Calculated properties

rocksalt NbC (Fm-3m, #225) by optB88-vdW//rev-vdW-DF2 (remark: not checked against measurements) -> harmonic enthalpy of formation at 298 K -0.633 eV/atom
Ru(Me-amd)(CO) adsorbed on Al-terminated RuAl(100), Me-amd: N,N'-dimethylacetamidinate by rev-vdW-DF2 -> longest C-N bond length within the adsorbate 1.47 Å, longest Ru-C bond length within the adsorbate 2.19 Å, C-C bond length within the adsorbate 1.51 Å, C-O bond length within the adsorbate 1.26 Å
gas-phase DEA reaction RuBr2 + e⁻ → RuBr⁻ + Br by CCSD(T)//ωB97X-D3(BJ) (remark: not checked against measurements) -> thermochemical threshold energy at 0 K 1.82 eV
amorphous mixed oxide of indium, gallium and zinc in the atomic proportions 3:1:1, O atom (bonded to 3 In; 2.52 Å from the defect) at an O vacancy holding one H (charge -1; as H on metal; the missing O was bonded to 3 In and 1 Ga; nearest metals Ga at 1.4 Å, In at 2.0 Å, In at 2.5 Å, In at 3.6 Å and Ga at 3.9 Å) by r2SCAN (remark: such values missed their lab check; a learned potential made the glass; metals trap two of the electrons, and in HSE06 such forms are almost never as stable as charge +1) -> quadrupole coupling C_Q of ¹⁷O 4.59 MHz, field-gradient asymmetry η 0.66
LaF3 (0001), reaction La(OCH3)* + F* + CH3OH(g) → La(OCH3)2* + HF(g) at a top La atom (originally bonded to 9 F), lateral cell area of 1.33 nm² by rev-vdW-DF2//r²SCAN+rVV10 (remark: not checked against measurements) -> reaction energy of the ligand's uptake 0.48 eV
ZB InAs, interstitial N atom by DD-RSH-CAM (remark: a lower state may be missing; spin-orbit coupling matters here, and is left out; this method missed its lab check) -> transition level above valence band (+1/0) 0.36 eV, transition level below conduction band (+1/0) 0.17 eV
fluorinated monoclinic HfO2(-111), with 18.3 F per nm², one impact of a neutral 25 eV H atom, incident along the normal, aimed at a point 0.1 Å from the highest Hf atom, on a line that passes 0.54 Å from F 1.8 Å above the top and 0.10 Å from Hf at the top, slab at 0 K, depths below the host's highest atom, negative above it by r²SCAN molecular dynamics (remark: one trajectory, not a mean) -> gain in potential energy (at 0.1 fs) -0.01 eV, gain in potential energy (at 1 fs) 0.03 eV, gain in potential energy (at 2 fs) 0.39 eV, gain in potential energy (at 2.9 fs) 1.41 eV, gain in potential energy (at 3.9 fs) 7.47 eV, gain in potential energy (at 4.9 fs) 2.52 eV
first intermediate in the aqueous cleavage of the Si-Ge bond of SiH(GeH3)F-GeH3 (a cluster model of SiGe) by water, 3 further explicit waters, in pure water, associative path; at this point: adduct by ωB97M-V/SMD//B3LYP-D4 -> Si-Ge Wiberg bond order (bond to the leaving group) 0.93, intrinsic atomic orbital charge on the central Si 0.86 e, intrinsic atomic orbital charge on the leaving Ge 0.15 e, Si-O Wiberg bond order (new bond) 0.45
interstitial molecular N2 in amorphous gallium zinc oxide (Ga:Zn = 5:1), adjacent to a void, where the 0 charge state is an intact N2 molecule with one N coordinated to no cation and the other to Zn at 2.44 Å, E_F at the conduction band edge, with respect to gaseous N2 by HISS (remark: a learned potential made the glass; not checked against measurements; without dispersion; one site in one model) -> formation energy (charge 0) 1.83 eV
zinc blende ZnO doped with 4.17% Be on the cation sites, zero pressure, one Zn46Be2O48 SQS by r²SCAN+rVV10 -> mean Bader charge of Zn 1.28 e, mean Bader charge of Be 1.76 e, mean Bader charge of O -1.30 e
clean In0.5Ga0.5As(110) with adsorbed NH3, molecular adsorption, coverage 0.69 nm⁻² by r²SCAN+rVV10 in VASP (remark: this method missed its lab check; the alloy is an ordered stand-in) -> adsorption energy (negative if bound) -1.29 eV
Hf-doped rocksalt Al0.75Sc0.25N with Hf on 12.5% of cation sites and charge-compensating cation vacancies on 4.17%, zero pressure, one Al28Sc12Hf6N48 SQS by r2SCAN (remark: the same calculation in HSE06 missed its lab check) -> calculated band gap (counting any defect levels) 1.02 eV
BF3 on clean Si(100)-p(2×2) with buckled dimers, molecular adsorption, coverage 0.85 nm⁻² by r²SCAN+rVV10 (remark: this method missed its lab check; at best metastable, as a reacted form is lower in r2SCAN+rVV10) -> adsorption energy (negative if bound) -0.34 eV
wurtzite GaN (P63mc), interstitial W, net spin 0 μB at charge +6 and 1 μB at charge +5, in a metastable form at charge +5 by HSE06 (remark: the same atoms are lower as another defect; an unsure charge correction) -> transition level above valence band (+6/+5) 0.32 eV, transition level below conduction band (+6/+5) 2.90 eV
a-InGaZnO4 (cooling rate 270 K/ps), In atom (bonded to 6 O at 2.08 to 2.40 Å), defect-free quenched configuration #8 by LAK on r²SCAN geometries (remark: such values missed their lab check, which had only other elements; a learned potential made the glass) -> quadrupole coupling C_Q of ¹¹⁵In 160 MHz
H_i near the o-Hf0.5Zr0.5O2(100)/a-SiO2 interface, 2.7 Å inside a-SiO2 from interface 2, coordinated by 1 O (q = +1) or by 1 Si and 1 Zr (q = -1) by r2SCAN (remark: one site in one model; a metastable level in HSE06; its depth differs with its charge; the same calculation in HSE06 missed its lab check) -> transition level above valence band of orthorhombic Hf0.5Zr0.5O2 (0/-1) 1.55 eV
the reactant complex of the gas-phase reaction HfCpCl3 + Si(NH2)4 → Hf(NHSi(NH2)3)Cl3 + CpH, singlet; second reactant: a molecular model of an amino group; surface modeled: silicon nitride by ωB97X-D3(BJ) -> Hf-C distance (bond that the reaction breaks) 2.50 Å, Hf-C Mayer bond order (bond that the reaction breaks) 1.84, H-N distance (bond that the reaction breaks) 1.01 Å, H-N Mayer bond order (bond that the reaction breaks) 0.89, Hf-N distance (bond that the reaction forms) 2.37 Å, Hf-N Mayer bond order (bond that the reaction forms) 0.49
transfer of one O atom from adsorbed CH3C(O)2CHC(CH3)O to the Cu(111) surface to leave adsorbed acetylacetonate, acac: acetylacetonate by rev-vdW-DF2 (remark: this method missed its lab check) -> activation barrier from the adsorbed reactant 0.26 eV
gaseous SnH2Br2, name: dibromodihydridotin by ωB97M-V without VV10//ωB97X-D3(BJ) -> dipole moment 2.19 D
amorphous SiO2 surface with an OH density of 4.1 nm⁻², reaction [C4H9O3P]H* + Mo(NtBu)2(NMe2)2 → [C4H9O3P]Mo(NtBu)2(NMe2)* + HNMe2 (Mo(NtBu)2(NMe2)2 = bis(tert-butylimido)bis(dimethylamido)molybdenum) at a full inhibitor layer of butylphosphonic acid (bound by BuPO3H2 + OH* → PC4H10O3* + H2O; 3.4 per nm²), less one molecule per cell,, 1.45 nm² supercell, gas pressure 10 Pa by transition-state theory on HSE06-D3(BJ)//r²SCAN+rVV10 (remark: not checked against measurements; a chelated product may be lower; a lower path may exist; from a constrained structure, not a true saddle; one patch of a glass that a learned potential made; the slab has a lower form; the top may be a constrained point on the way into the layer; with estimated vibrations) -> log10 of the reverse rate constant in s⁻¹ (250 °C) 0.5
AlN(10-10), with one OH on each top Al and one H on each top N, band of the torsion of OH bonded to Al (6 modes per cell), 0.9 nm² cell by PBEsol (remark: less sure, as it couples to atoms that were held) -> harmonic wavenumber (intensity-weighted mean) 512 cm-1
reaction SiH4* → SiH3* + H* on Ni/Si-terminated NiSi(111) precovered with 1.9 (Cp) per nm², simulation cell of 1.54 nm² in the surface plane by optB88-vdW//rev-vdW-DF2 (remark: the same calculation in rev-vdW-DF2 missed its lab check on clean surfaces' barriers; the surface itself rearranges; the clean surface's cell may differ in width; the clean surface's value is doubtful; it binds differently on the clean surface) -> energy of the transition state less that on the clean surface, both relative to the gas -0.16 eV
the gas-phase abstraction NbF5 + SiH3 → NbF4 + SiH3F by ωB97X-D3(BJ) -> reaction entropy at 298 K and 1 bar 14.7 J/(mol K), zero-point contribution to the reaction enthalpy 7.7 kJ/mol
the reaction Pt(MeCp)* + H* → Pt* + MeCpH* on Pt(111), MeCpH: 1-methylcyclopentadiene by harmonic transition-state theory on rev-vdW-DF2 (remark: this method missed its lab check on barriers) -> log10 of the forward rate constant in s⁻¹ (200 °C, per site at unit coverages) -1.6, log10 of the forward rate constant in s⁻¹ (300 °C, per site at unit coverages) 0.6, log10 of the forward rate constant in s⁻¹ (400 °C, per site at unit coverages) 2.1, log10 of the backward rate constant in s⁻¹ (300 °C, per site at unit coverages) 6.2